When BaBe2As2 (I4/mmm) is calculated with r2SCAN, the valence-band hole effective mass within the ab plane is 0.26 m_0 and the c-axis hole effective mass is 0.97 m_0.
When InSb2S4I (C2/m, #12) is calculated with r2SCAN+rVV10, the b-axis hole effective mass is 0.43 m_0, the valence-band hole effective mass at an angle of 11° to a is 3.2 m_0 and the effective hole mass along a direction tilted 11° from the normal to the a–b plane is 6.8 m_0.
When C26H36N2O6P2 (P-1) is calculated with r2SCAN+rVV10, the valence-band hole effective mass at an angle of 9° to a is 20 m_0.
We ran r2SCAN+rVV10 on CsCeAuTe3 (Cmcm) and found that its effective mass of holes in the a direction is 0.46 m_0 and its c-axis hole effective mass is 2.1 m_0.
When CaGeO3 wollastonite (P-1, #2) is calculated with r2SCAN, the mh* (6° from c) is 5.8 m_0 and the mh* (11° from b*) is 18 m_0.
We ran r2SCAN on PdRhF6 (R-3, #148) and found that its valence-band hole effective mass within the ab plane is 4.2 m_0 and its c-axis hole effective mass is 3.5 m_0.
When natisite-type Na2TiGeO5 is calculated with r2SCAN, the valence-band hole effective mass within the ab plane is 1.9 m_0.
We ran r2SCAN on Ca2Ga2GeO7 (P21, #4) and found that its valence-band hole effective mass at an angle of 3° to a is 4.2 m_0, its b-axis hole effective mass is 7.3 m_0 and its effective hole mass along a direction tilted 3° from the normal to the a–b plane is 15 m_0.
When PbBPO5 (P3121, #152) is calculated with r2SCAN, the valence-band hole effective mass within the ab plane is 23 m_0 and the c-axis hole effective mass is 0.79 m_0.
We ran r2SCAN on Ac3O4I (P4/mmm, #123) and found that its valence-band hole effective mass within the ab plane is 1.4 m_0.
When LiScHfS4 (Imma) is calculated with r2SCAN, the effective mass of holes in the a direction is 0.83 m_0, the c-axis hole effective mass is 0.99 m_0 and the b-axis hole effective mass is 1.1 m_0.
We ran r2SCAN on defect chalcopyrite ZnGa2S4 (I-4) and found that its valence-band hole effective mass within the ab plane is 1.0 m_0 and its c-axis hole effective mass is 1.0 m_0.
When Ba2B6O9(OH)4 (P21, #4) is calculated with r2SCAN, the b-axis hole effective mass is 16 m_0 and the mh* (9° from c) is 21 m_0.
When BiSF (P3m1, #156) is calculated with r2SCAN+rVV10, the valence-band hole effective mass within the ab plane is 0.92 m_0 and the c-axis hole effective mass is 1.2 m_0.
We ran r2SCAN+rVV10 on Li(NH3)B3H8 (Cc, #9) and found that its b-axis hole effective mass is 5.0 m_0, its hole effective mass along a direction 4° from [101] is 5.3 m_0 and its hole effective mass along [10−1] is 11 m_0.
When Na4MgSi2Te6 (C2, #5) is calculated with r2SCAN+rVV10, the b-axis hole effective mass is 1.0 m_0, the c-axis hole effective mass is 1.8 m_0 and the mh* normal to the bc plane is 5.1 m_0.